DFT results

Formula, Symmetry, Method, Remark, Total magnetic moment per atom [μB/atom]
tetragonal Mn5Ga2Si, I4/mmm, DFT (r2SCAN), the magnetic order is undecided, 0.8